{"compound": "initially bare a-InGaZnO₄ after replacement of 7.7 O/nm² with Cl (2 Cl per O replaced)", "system": "removal of one surface atom as InCl3(g), 1.16 nm² supercell", "method": "rev-vdW-DF2//r2SCAN+rVV10", "remark": "not checked against measurements; a rebuilt layer, which a real surface needn't reach; an upper bound; one patch of a glass that a learned potential made", "ΔE_removal at the most favorable site found, with any ligands drawn from the surface [eV]": 1.15}
{"compound": "gas-phase dissociative ionization e⁻ + GaMe(OH2) → Ga(OH2) + CH3⁺ + 2 e⁻", "method": "CCSD(T)//ωB97X-D3(BJ)", "remark": "not checked against measurements", "thermochemical reaction threshold ΔE(0 K) [eV]": 12.49}
{"compound": "acetylacetone (enol) adsorbed on Si0.5Ge0.5(100)-(2×1), with one Cl on each dimer atom", "system": "undissociated, 0.82 molecules/nm²", "method": "rev-vdW-DF2//r2SCAN+rVV10", "remark": "not checked against measurements; one random arrangement of the alloy", "E_ad (negative values indicate attraction to the surface) [eV]": -0.37}
{"compound": "single Zr atom on freestanding h-BN monolayer with a 21.8° tilt grain boundary of pentagon-heptagon (5-7) pairs containing B-B bonds", "system": "at the site where it settles coming from above, 96 atoms per repeat unit of the sheet", "method": "r2SCAN+rVV10", "remark": "the cell has a second, opposite boundary", "highest occupied eigenvalue aligned to the electrostatic vacuum potential on the atom's side [eV]": -3.37, "E_LUMO − E_vac (atom side) [eV]": -2.58}